First-principles data

Formula	Symmetry	System	Functional	Remark	Result
TaTi2Si6	C222, #21	neutral tantalum antisite on the titanium site, supercell size: 36 atoms	SOGGA	-	electronic DOS in a window of about ±0.4 eV centered on the Fermi energy 0.292 states/eV per atom
FeNbB4	P6/mmm, #191	-	LDA	-	electronic DOS in a window of about ±0.4 eV centered on the Fermi energy 0.429 states/eV per atom
Al3AgTa2	P6_3/mmc, #194	-	HSE06	-	electronic DOS in a window of about ±0.4 eV centered on the Fermi energy 0.186 states/eV per atom
ZnIr7	Fm-3m, #225	neutral zinc vacancy, supercell size: 32 atoms	GGA-PBEsol	-	electronic DOS in a window of about ±0.4 eV centered on the Fermi energy 0.845 states/eV per atom
Sn3CdSe4	P4/mmm, #123	bismuth substituting for tin (site 2 of 2), substituted fraction x = 1/12	HSEsol	-	electronic DOS in a window of about ±0.4 eV centered on the Fermi energy 0.159 states/eV per atom
Ni5CoFe2	Cmmm, #65	-	GGA-PBEsol	-	electronic DOS in a window of about ±0.4 eV centered on the Fermi energy 0.812 states/eV per atom; spin polarization P close to the Fermi level -51.03 %; G_Hill 116.6 GPa; E_Hill 299.0 GPa; frequency of the highest optical mode at Γ in the computed cell 292.2 cm-1; largest single-site spin moment (m_max) 2.789 Bohr magnetons
In4GaAsSb4	R3m	neutral Sb vacancy (site 2 of 4), 30-atom cell	GGA-PBEsol	-	electronic DOS in a window of about ±0.4 eV centered on the Fermi energy 0.148 states/eV per atom
BiSn3Rh4Sr2	P-4m2, #115	neutral tin vacancy (5-fold site), supercell size: 30 atoms	r²SCAN	-	electronic DOS in a window of about ±0.4 eV centered on the Fermi energy 0.524 states/eV per atom
CoMo6Ti	C2/m, #12	neutral titanium antisite on the molybdenum site (next to 2 Co, 10 Mo and 2 Ti), supercell size: 24 atoms	r²SCAN	-	electronic DOS in a window of about ±0.4 eV centered on the Fermi energy 0.732 states/eV per atom; spin polarization P close to the Fermi level 10.82 %; net spin magnetisation per cell 6.369 Bohr magnetons; largest single-site spin moment (m_max) 1.869 Bohr magnetons
AgY5	P4/mmm, #123	scandium substituting for yttrium (site 1 of 3), substituted fraction x = 1/20	MS-PBEl	-	electronic DOS in a window of about ±0.4 eV centered on the Fermi energy 1.483 states/eV per atom
SnLaMg	P4/nmm, #129	neutral interstitial carbon, supercell size: 24 atoms	r²SCAN	-	electronic DOS in a window of about ±0.4 eV centered on the Fermi energy 0.556 states/eV per atom
HfTaNb4N6	P-6m2	O substituting for N (next to 3 Nb and 3 Ta), 1 in 24	HSE06	-	electronic DOS in a window of about ±0.4 eV centered on the Fermi energy 0.140 states/eV per atom
V2AgCuO6	Immm, #71	-	r²SCAN	-	electronic DOS in a window of about ±0.4 eV centered on the Fermi energy 0.354 states/eV per atom
Al3NiPt	P3m1, #156	iridium substituting for platinum, substituted fraction x = 1/6	r²SCAN	-	electronic DOS in a window of about ±0.4 eV centered on the Fermi energy 0.232 states/eV per atom
D022 Pd3Ta	I4/mmm, #139	rhenium substituting for palladium (site 1 of 2), substituted fraction x = 1/27	r2SCAN+SOC	-	electronic DOS in a window of about ±0.4 eV centered on the Fermi energy 0.428 states/eV per atom
Ni4Sr3Ge4	I-43m, #217	-	HSE06	-	electronic DOS in a window of about ±0.4 eV centered on the Fermi energy 0.496 states/eV per atom
B2 InY	Pm-3m, #221	-	r2SCAN+SOC	-	electronic DOS in a window of about ±0.4 eV centered on the Fermi energy 0.534 states/eV per atom
Ca2CoNiN2	P42/mnm	P substituting for N, 1 in 8	r²SCAN	doubtful	electronic DOS in a window of about ±0.4 eV centered on the Fermi energy 0.388 states/eV per atom; spin polarization P close to the Fermi level 27.87 %; net spin magnetisation per cell 3.994 Bohr magnetons; largest single-site spin moment (m_max) 1.574 Bohr magnetons
In6Pt4Ba	P-6m2, #187	gallium substituting for indium (12-fold site), substituted fraction x = 1/18	HISS	-	electronic DOS in a window of about ±0.4 eV centered on the Fermi energy 0.264 states/eV per atom
Pb2Pu	I4_1/amd, #141	neutral lead self-interstitial, supercell size: 24 atoms	GGA-PBEsol	-	electronic DOS in a window of about ±0.4 eV centered on the Fermi energy 2.423 states/eV per atom; spin polarization P close to the Fermi level 75.95 %; net spin magnetisation per cell 44.57 Bohr magnetons; largest single-site spin moment (m_max) 5.194 Bohr magnetons
VCo2Ge2	I4/mmm, #139	-	MS-PBEl	-	electronic DOS in a window of about ±0.4 eV centered on the Fermi energy 0.739 states/eV per atom; spin polarization P close to the Fermi level 15.85 %; largest single-site spin moment (m_max) 2.046 Bohr magnetons
InLa4Te3	I4/mmm, #139	neutral indium self-interstitial, supercell size: 32 atoms	r²SCAN	-	electronic DOS in a window of about ±0.4 eV centered on the Fermi energy 0.492 states/eV per atom
Ni3Pt5Fe2	P4/mmm, #123	-	rMS-RPBEl	-	electronic DOS in a window of about ±0.4 eV centered on the Fermi energy 0.998 states/eV per atom; spin polarization P close to the Fermi level -45.17 %; largest single-site spin moment (m_max) 3.121 Bohr magnetons
Sr2Rh4ZnSn3	P-4m2	-	rev-vdW-DF2	-	electronic DOS in a window of about ±0.4 eV centered on the Fermi energy 0.508 states/eV per atom